Task: estimate the HSE06+D3(BJ) result for Mo4ReS9Te [Cm].
Answer: magnetization M 0.06 μ_B/atom

Q: What does DFT (PBEsol) give for MnBe5Te6 [Cm]?
A: The magnetization M is 0.42 μ_B/atom.

Task: estimate the hybrid DFT (HSE06) result for a (100)-oriented slab of Fe3Ir (~8 Å slab cut parallel to {0001} of the hexagonal parent structure, with Ru occupying the outermost Fe sites).
Answer: magnetization M 1.10 μ_B/atom

Task: estimate the hybrid DFT (HSE06) result for a (100)-oriented surface of CaMnRuGe2 [I-4m2] (d_slab = 6.0 Å).
Answer: magnetization M 0.69 μ_B/atom

Task: estimate the DFT (PBEsol) result for a (110)-oriented surface of Co4Pt5Zn [P4/mmm] (d_slab = 7.6 Å).
Answer: magnetization M 0.94 μ_B/atom

Task: estimate the MS-PBEl result for a (110)-oriented surface of TaNbCrRu [P4mm] (d_slab = 6.6 Å).
Answer: magnetization M 0.42 μ_B/atom

Task: estimate the vdW-DF2 result for Cs4CrS4 [I-42m].
Answer: magnetization M 0.22 μ_B/atom

Q: What does DFT-LDA give for TiNiSi-type MnCoGe?
A: The magnetization M is 1.27 μ_B/atom.
Experimentally, MnCoGe (Pnma) has a saturation moment per atom of 1.38 μB (TiNiSi type, approximate).

Task: estimate the hybrid DFT (HSE06) result for a (11-20)-oriented surface of Mn4AuC2As [P-6m2] (d_slab = 5.9 Å).
Answer: magnetization M 1.73 μ_B/atom

Task: estimate the WC result for Cu3CoSe4 [P-43m].
Answer: magnetization M 0.22 μ_B/atom

Q: What does DFT (PBEsol) give for a (11-20)-oriented surface of CoPt2Cu2 [R3m] (d_slab = 5.3 Å)?
A: The magnetization M is 0.44 μ_B/atom.

Q: What does vdW-DF-cx give for a (001)-oriented surface of CrBr2 [P4_2/mnm] (d_slab = 9.4 Å)?
A: The magnetization M is 1.33 μ_B/atom.

Task: estimate the DFT (r2SCAN) result for CaEuPBr [P2/m].
Answer: magnetization M 1.75 μ_B/atom

Q: What does r2SCAN+D3(BJ) give for Ba6Os2N6O [R-3]?
A: The magnetization M is 0.13 μ_B/atom.

Task: estimate the v2-sregTM result for a (001)-oriented surface of NpB12 [Fm-3m] (d_slab = 3.7 Å).
Answer: magnetization M 0.30 μ_B/atom

Task: estimate the hybrid DFT (HSE06) result for a (101)-oriented surface of ScTa4Fe5 [P4/mmm] (d_slab = 8.9 Å).
Answer: magnetization M 0.70 μ_B/atom

Q: What does DFT (r2SCAN) give for ZnCdMnNbO6 [P1]?
A: The magnetization M is 0.40 μ_B/atom.

Q: What does HSE12s give for a (001)-oriented surface of TiTaO4 [P2_1/c] (d_slab = 10.1 Å)?
A: The magnetization M is 0.17 μ_B/atom.

Task: estimate the DFT (PBEsol) result for the (100) surface of NdCuAl3 [I4mm] (4.2 Å film).
Answer: magnetization M 0.74 μ_B/atom

Task: estimate the DFT (r2SCAN) result for a (100)-oriented surface of FePd6Zn5 [C2/m] (d_slab = 6.5 Å).
Answer: magnetization M 0.31 μ_B/atom

Q: What does DFT (r2SCAN) give for Co2Pd2Ni5 [C2/m]?
A: The magnetization M is 0.92 μ_B/atom.

Task: estimate the rVV10 result for a sheet of Ta2NiS4 [P-3m1] (2 layers).
Answer: magnetization M 0.08 μ_B/atom

Task: estimate the DFT (PBEsol) result for a (010)-oriented surface of Gd2Si2O7 [P2_1/c] (d_slab = 11.0 Å).
Answer: magnetization M 1.27 μ_B/atom

Q: What does hybrid DFT (HSE06) give for MnCoPd2Ni8 [P-1]?
A: The magnetization M is 1.11 μ_B/atom.

Q: What does DFT (PBEsol) give for a (11-20)-oriented surface of Co2Pt2Ni3 [R3m] (d_slab = 3.9 Å)?
A: The magnetization M is 1.01 μ_B/atom.

Task: estimate the DFT (r2SCAN) result for a (110)-oriented surface of WMo2Co2 [I4mm] (d_slab = 10.9 Å).
Answer: magnetization M 0.48 μ_B/atom

Task: estimate the DFT (r2SCAN) result for CoNi4 [C2/m].
Answer: magnetization M 0.93 μ_B/atom

Q: What does DFT (PBEsol) give for EuCuGa3 [I4mm] (remark: not the ground state)?
A: The magnetization M is 1.36 μ_B/atom.

Q: What does DFT (PBEsol) give for a (100)-oriented surface of ErFe2Si2 [I4/mmm] (d_slab = 3.9 Å) (remark: doubtful)?
A: The magnetization M is 1.17 μ_B/atom.

Task: estimate the DFT-LDA result for a (110)-oriented surface of TiCrMnAl [F-43m] (d_slab = 4.2 Å) (remark: doubtful).
Answer: magnetization M 1.21 μ_B/atom

Q: What does hybrid DFT (HSE06) give for TaMn2S6 [C2/m] (remark: doubtful: the k-mesh, or the interpolation on it, may be too coarse)?
A: The magnetization M is 0.75 μ_B/atom.

Q: What does DFT (PBEsol) give for Co4Pd2Ni [R3m]?
A: The magnetization M is 1.17 μ_B/atom.